{"formula": "amorphous 10:1:1 indium-gallium-zinc oxide", "case": "O atom (of those within 4 Å) whose 1s level changes most at an O vacancy (charge +2)", "xc": "HSE06 ΔSCF on r²SCAN geometries", "remark": "not checked against measurements; a learned potential made the glass; some sites aren't minima in HSE06; some sites include a lasting rearrangement of the glass", "1-standard-deviation spread of the O 1s XPS chemical shift over 16 sites [eV]": 0.36}
{"formula": "an In vacancy with added H near the interface of amorphous Al2O3 on amorphous In3GaZn2O8", "case": "2.3 Å into the amorphous In3GaZn2O8 from interface 1", "xc": "HSE06", "remark": "one site in one model; one charge is only metastable; the glass itself may hold the carrier; this method missed its lab check", "E(0/-1) − E_V, with E_V of amorphous In3GaZn2O8 [eV]": 2.53}
{"formula": "tetragonal CuAl2", "sg": "No. 140", "case": "free-standing 0.62 nm diameter [110] nanowire, 18 atoms/cell, cell formula Al12Cu6", "xc": "r²SCAN", "remark": "this method missed its lab check on elements' work functions; magnetic here, unlike the bulk, perhaps spuriously", "work function [eV]": 4.25}
{"formula": "an isolated pair of neutral Se and Te atoms", "case": "lowest electronic state found, classical scattering by the repulsive part of the potential, by centre-of-mass energy", "xc": "scalar-relativistic ωB97M-V", "remark": "not checked against measurements", "cross section for momentum transfer at an energy of 100 eV [Å²]": 5.04, "cross section for momentum transfer at an energy of 300 eV [Å²]": 3.15, "cross section for momentum transfer at an energy of 1000 eV [Å²]": 1.75, "cross section for momentum transfer at an energy of 3000 eV [Å²]": 0.914}
{"formula": "polar orthorhombic (Pca21) HfO2 with B on 6.25% of the cation sites and compensating vacancies on 1.56% of the O sites", "case": "stress-free, one quasi-random Hf30B2O63 cell, uniform polarization reversal with oxygen crossing the cation planes, through Pbcm", "xc": "r²SCAN+rVV10", "remark": "not checked against measurements", "polarization reversal barrier [meV per formula unit]": 216.9, "energy offset of the reversed-polarization state from the starting state, without dopant migration [meV per formula unit]": 19.2, "spontaneous polarization P_s (half the switched charge along c) [μC/cm2]": 72.7}
{"formula": "initially bare Cu(110), after adsorbing 11.2 Br per nm²", "case": "reaction 1/2 Br2(g) → Br(surface), 0.72 nm² cell", "xc": "r²SCAN+rVV10", "remark": "this method missed its lab check; a rebuilt layer, which a real surface needn't reach", "mean energy change of the reaction on going from zero to this coverage [eV]": -1.76, "interval-averaged reaction energy (coverage from 8.4/nm² to the current coverage) [eV]": -0.68}
{"formula": "one Ti atom on free-standing monolayer 1H-TaS2 with one S vacancy in the upper face", "case": "where it lands from above, in a periodic sheet of 47 atoms", "xc": "rev-vdW-DF2", "vacuum level on the atom's side minus Fermi level [eV]": 5.20}
{"formula": "fragmentation of gas-phase Pt(CO)3(PH3)⁺ to CO⁺ and neutral Pt(CO)2(PH3)", "xc": "ωB97M-V//ωB97X-D3(BJ)", "remark": "not checked against measurements", "ΔE of dissociation at 0 K [eV]": 7.20}
{"formula": "OH-covered monoclinic HfO2(-111) (2.3 terminal OH nm⁻², 2.3 bridging OH nm⁻²)", "case": "band of the antisymmetric W-F stretch of F bonded to W (one mode per cell) at the reacting site after the step O-H* + WF6 → O-WF5* + HF, cell area 1.3 nm²", "xc": "r²SCAN+rVV10", "remark": "such values missed their lab check in r2SCAN+rVV10; the product may have lower forms", "vibrational frequency in the harmonic approximation [cm^-1]": 654, "harmonic wavenumber ν̃ of the deuterated analogue (D instead of H) [cm^-1]": 653}
{"formula": "InGaZnO4 in non-crystalline form", "case": "one He atom, transition state at the bottleneck of one cell, in a ring of 3 Ga, 1 Zn and 4 O atoms, centered 1.67 Å from the nearest atom of the unperturbed glass, shortest contact He–O 2.05 Å", "xc": "r²SCAN+rVV10", "remark": "a learned potential made the glass", "q_Bader(He) [e]": -0.05, "maximum atomic displacement of the glass [Å]": 0.45, "host strain energy [eV]": 0.37}
{"formula": "diamond cubic Si", "sg": "No. 227", "case": "interstitial C (C_i), charge state q = 0", "xc": "HSE06 (partly with r²SCAN force constants) + T-matrix and Boltzmann transport", "remark": "the same calculation in r2SCAN missed its lab check; rough, as its electronic state depends on the k-points; rough, as an atom is too loosely held to be harmonic", "lattice thermal conductivity κ_L (300 K, 1e17 defects/cm³) [W/mK]": 173, "κ_lat(300 K) at a defect concentration of 1×10¹⁸ cm⁻³ [W/mK]": 166, "lattice thermal conductivity κ_l (300 K, 1e19 defects/cm³) [W/mK]": 133, "lattice thermal conductivity κ_L (300 K, 1e20 defects/cm³) [W/mK]": 68.5}
{"formula": "adsorbate-free GaAs(001)-β2(2×4)", "case": "reaction SiH4(g) → SiH3* + H* (dissociative adsorption; SiH3 goes to the As atom and H to the Ga atom) at a threefold atom at the trench's edge and the dimer atom that it bears (bare Ga and bare As), 2.55 nm² surface cell", "xc": "RPBE//r²SCAN+rVV10", "remark": "not checked against measurements", "adsorption energy before reaction (negative if bound) [eV]": 0.12, "reaction energy ΔE, separated reactants → product [eV]": -0.12}
{"formula": "gaseous CuHF", "case": "name: fluorohydridocopper", "xc": "binary-encounter-Bethe (BEB) theory on Hartree-Fock orbitals with an ωB97M-V threshold", "remark": "not checked against measurements; Hartree-Fock's electronic state may differ from DFT's", "total electron impact ionisation cross-section at 15 eV [Å²]": 0.225, "total electron impact ionisation cross-section at 20 eV [Å²]": 0.966, "total electron impact ionisation cross-section at 30 eV [Å²]": 2.25, "total electron impact ionisation cross-section at 50 eV [Å²]": 3.50, "total electron impact ionisation cross-section at 70 eV [Å²]": 3.98, "total electron impact ionisation cross-section at 100 eV [Å²]": 4.16}
{"formula": "amorphous In-Ga oxide (In:Ga = 1:2)", "case": "Ga atom (bonded to 5 O; to 6 O without the defect; 3.67 Å from the defect) at an O vacancy (charge +2; the missing O was bonded to 2 In and 1 Ga; nearest metals Ga at 2.1 Å, In at 2.4 Å, In at 2.7 Å, Ga at 3.0 Å and Ga at 3.4 Å)", "xc": "HSE06 on r²SCAN geometries", "remark": "such values missed their lab check; a learned potential made the glass", "NQCC C_Q for Ga-71 [MHz]": -23.4}
{"formula": "dried amorphous SiO2 with 1.4 × 10¹⁴ free OH/cm² and strained, exposed surface Si", "case": "reaction SiH4 → SiH3* + H*, 1.45 nm² supercell", "xc": "optB88-vdW//r²SCAN+rVV10", "remark": "not checked against measurements; one patch of a glass that a learned potential made; the slab has a lower form", "E(adsorbed products) − E(separated reactants) [eV]": -1.52}
{"formula": "the aqueous cleavage of the Si-C bond of Si(CH2SiH3)2F-CH2SiH3 (a cluster model of SiC or SiCO) by HF", "case": "3 further explicit waters, etchant at 1 mol/L, associative path", "xc": "ωB97M-V/SMD//B3LYP-D4", "remark": "this method missed its lab check", "electronic energy ΔE of the prereaction complex referenced to the free reactants [kJ mol⁻¹]": -26.1, "ΔE_elec of TS1 (Si–F formation, 2 H transfers) vs. separated reactants [kJ mol⁻¹]": 3.4, "electronic energy of the intermediate (IM, adduct) relative to the separated-reactant asymptote [kJ mol⁻¹]": 1.0, "electronic energy change from the separated reactants to the second transition state, in which the Si–C bond is cleaved and 2 H transfers take place [kJ mol⁻¹]": 115.6, "ΔE_elec of the product complex vs. separated reactants [kJ mol⁻¹]": -116.7}